Formula; Space group; System; Functional; Result
Li₄Mg₂PbSn; R3̄m; +3% [0001] uniaxial strain, lateral dimensions fixed; PBE; "mean distance to the nearest neighbour 2.928 Å; shortest distance from Li to its first shell of neighbours 2.918 Å; longest distance from Li to its first shell of neighbours 3.052 Å"
alpha-KHF2; I4/mcm; +1.5% uniaxial strain along [110], other dimensions held; PBEsol; "mean distance to the nearest neighbour 1.548 Å; shortest distance from H to its first shell of neighbours 1.148 Å; longest distance from H to its first shell of neighbours 1.149 Å"
CsCl-type ThBi; -; fixed ThSb cell; r²SCAN; "mean distance to the nearest neighbour 3.347 Å; mean distance from the Bi site to its 8 nearest neighbours 3.347 Å"
ordered InGa₀.₅Al₀.₅O₃; Cm; +2.4% [100] uniaxial strain, lateral dimensions fixed; PBE; "mean distance to the nearest neighbour 1.970 Å; shortest distance from In to its first shell of neighbours 2.040 Å; longest distance from In to its first shell of neighbours 2.310 Å"
LuLaTe₆; Amm2; +2.4% [100] uniaxial strain, lateral dimensions fixed; PBE+D3(BJ); "mean distance to the nearest neighbour 3.128 Å; shortest distance from Lu to its first shell of neighbours 3.114 Å; longest distance from Lu to its first shell of neighbours 3.285 Å"
NiPSe₃; C2/m; fixed NiPS₃ cell; rev-vdW-DF2; "mean distance to the nearest neighbour 2.246 Å; mean distance from the Se site to its first shell of neighbours 2.199 Å"
ZrTi2; P6/mmm; +1.5% biaxial strain in the (0001) plane, other dimensions held; PBEsol; "mean distance to the nearest neighbour 2.809 Å; shortest distance from Ti to its first shell of neighbours 2.727 Å; longest distance from Ti to its first shell of neighbours 3.106 Å"
ordered Mg₀.₂₅Zn₀.₇₅Te; P6₃mc; fixed Zn₃CdTe₄ cell; PBEsol; "mean distance to the nearest neighbour 2.652 Å; mean distance from the Mg site to its 4 nearest neighbours 2.771 Å"
half-Heusler TiCoSb; -; (111) in-plane biaxial strain of -3%, no out-of-plane cell relaxation; PBEsol; "mean distance to the nearest neighbour 2.453 Å; shortest distance from Ti to its first shell of neighbours 2.448 Å; longest distance from Ti to its first shell of neighbours 2.531 Å"
HfZrTiSe₆; -; sheet, -0.75% in-plane biaxial strain; PBEsol; "mean distance to the nearest neighbour 2.585 Å; height between the outermost atoms 3.160 Å; shortest distance from Se to its first shell of neighbours 2.566 Å; longest distance from Se to its first shell of neighbours 2.658 Å"
thortveitite-type Y₂Si₂O₇; -; (100) in-plane biaxial strain of +1.5%, no out-of-plane cell relaxation; PBEsol; "mean distance to the nearest neighbour 1.759 Å; shortest distance from O to its first shell of neighbours 1.644 Å; longest distance from O to its first shell of neighbours 1.652 Å"
BaHfZn₂; P4/mmm; +2% [110] uniaxial strain, lateral dimensions fixed; PBEsol; "mean distance to the nearest neighbour 2.963 Å; shortest distance from Hf to its first shell of neighbours 2.804 Å; longest distance from Hf to its first shell of neighbours 2.846 Å"
WTe₂; -; sheet, uniaxially strained in-plane by +1.6%, normal to a shortest lattice vector; PBEsol; "mean distance to the nearest neighbour 2.709 Å; height between the outermost atoms 3.602 Å; shortest distance from W to its first shell of neighbours 2.709 Å; longest distance from W to its first shell of neighbours 2.719 Å; transverse strain in the plane -0.219 %"
Pb2ZrHfO6; Amm2; on the lattice of Pb2ZrTiO6; PBEsol; "mean distance to the nearest neighbour 2.099 Å; mean distance from the Hf site to its 5 nearest neighbours 2.014 Å"
MnPd₂Ni; Pmm2; [100], [010] shear strain component = +1.8%; PBEsol; "mean distance to the nearest neighbour 2.570 Å; shortest distance from Mn to its first shell of neighbours 2.545 Å; longest distance from Mn to its first shell of neighbours 2.864 Å"
alpha-Zn3P2; P42/nmc; -3% uniaxial strain along [110], other dimensions held; PBE; "mean distance to the nearest neighbour 2.353 Å; shortest distance from Zn to its first shell of neighbours 2.325 Å; longest distance from Zn to its first shell of neighbours 2.591 Å"